Formula  Symmetry  System  Theory  Remark  Result
HfO2  P21/c  Co migration by the interstitial mechanism, monoclinic, charge 0, unpaired electrons: 1  HSE06  -  2D migration barrier in the (1 0 0) plane 2.19 eV
monoclinic Al7BN8  Cm  N vacancy, site at 0.42 0 0.67, multiplicity 2, Wyckoff letter a  DD-RSH-CAM  -  emission FWHM at 300 K for electron capture in charge state +2 0.70 eV
orthorhombic AuLiS  Fddd  (111)-oriented surface, top layer half a plane of Au, then Li, from the bulk band edges  HSE06  -  VBM depth below vacuum 5.55 eV
wurtzite GaN  P63mc  Be on Ga's site next to Be on Ga's site  HSE06  shallow levels aren't counted  lowest stable charge state q_min -2 e